crystal  symmetry  case  functional  remark  result
orthorhombic AgZr₂  Cmcm  -  LDA  -  electronic density of states near the Fermi level (within about 0.4 eV) 1.129 states/eV per atom
hexagonal Ta₂Nb₂VMoN₆  P6̄  under uniaxial strain of +2% in the [0001] direction  r²SCAN  -  electronic density of states near the Fermi level (within about 0.4 eV) 0.346 states/eV per atom; energy relative to the unstrained structure 7.285 meV per atom; uniaxial stress (tension positive) 10.50 GPa
trigonal V₂STe₂  P3m1  -  optB86b-vdW  -  electronic density of states near the Fermi level (within about 0.4 eV) 0.732 states/eV per atom; largest atomic spin magnetic moment 1.206 Bohr magnetons
monoclinic WMo₂N₃  C2/m  C2/m configuration, 33% heteroatomic pairs  LAK  -  electronic density of states near the Fermi level (within about 0.4 eV) 0.440 states/eV per atom
orthorhombic FeCoNi₂  Pmm2  (100) in-plane biaxial strain of +1.2%  GGA-PBEsol  -  electronic density of states near the Fermi level (within about 0.4 eV) 0.849 states/eV per atom; spin polarization ratio near the Fermi energy -48.56 %; largest atomic spin magnetic moment 2.749 Bohr magnetons; energy relative to the unstrained structure 2.411 meV per atom; average in-plane stress (σxx + σyy)/2 (tensile > 0) 3.038 GPa
orthorhombic Pt₁₀PbSnSi₂  Pmmm  -  GGA-PBEsol  -  electronic density of states near the Fermi level (within about 0.4 eV) 0.218 states/eV per atom
HfTi3N4  C2/m  -2.4% biaxial strain in the (100) plane  GGA-PBE  -  electronic density of states near the Fermi level (within about 0.4 eV) 0.397 states/eV per atom; energy relative to the unstrained structure 19.92 meV per atom; average in-plane stress (σxx + σyy)/2 (tensile > 0) -13.39 GPa
Ni5Ge3  C2/c  +2% uniaxial strain along [001]  GGA-PBEsol  -  electronic density of states near the Fermi level (within about 0.4 eV) 0.530 states/eV per atom; energy relative to the unstrained structure 2.482 meV per atom; uniaxial stress (tension positive) 3.304 GPa
Cr5P4I4  P3m1  -  r²SCAN  -  electronic density of states near the Fermi level (within about 0.4 eV) 0.255 states/eV per atom; spin polarization ratio near the Fermi energy 64.53 %; largest atomic spin magnetic moment 3.104 Bohr magnetons
monoclinic W₂V₂S₇Se  Pm  -  r²SCAN+rVV10  -  electronic density of states near the Fermi level (within about 0.4 eV) 0.184 states/eV per atom; spin polarization ratio near the Fermi energy -39.89 %; largest atomic spin magnetic moment 0.958 Bohr magnetons
Ti6Co3Al7  Pmm2  +1.2% shear strain between [100] and [010]  GGA-PBE  -  electronic density of states near the Fermi level (within about 0.4 eV) 0.916 states/eV per atom; spin polarization ratio near the Fermi energy 1.47 %; largest atomic spin magnetic moment 0.335 Bohr magnetons; energy relative to the unstrained structure 0.672 meV per atom; shear stress τ 1.215 GPa
monoclinic Ta₂WMoS₈  Cm  (001) in-plane biaxial strain of +1.6%  PBE+D3(BJ)  -  electronic density of states near the Fermi level (within about 0.4 eV) 0.411 states/eV per atom; energy relative to the unstrained structure 3.671 meV per atom; average in-plane stress (σxx + σyy)/2 (tensile > 0) 1.992 GPa
Ti8Al2C3N3  P-3m1  on the lattice of Hf8Al2C3N3  GGA-PBEsol  doubtful: the average over energy may be far from the value at the Fermi level itself, and can even change the other way  electronic density of states near the Fermi level (within about 0.4 eV) 0.477 states/eV per atom
Ta3SnS8  Imm2  -  LDA  -  electronic density of states near the Fermi level (within about 0.4 eV) 0.525 states/eV per atom
Au2In6Sn  P-3m1  -1.2% biaxial strain in the (0001) plane  GGA-PBEsol  doubtful  electronic density of states near the Fermi level (within about 0.4 eV) 0.334 states/eV per atom; energy relative to the unstrained structure 2.028 meV per atom
MoRuPt4Si6  Pm  -  GGA-PBE  -  electronic density of states near the Fermi level (within about 0.4 eV) 0.287 states/eV per atom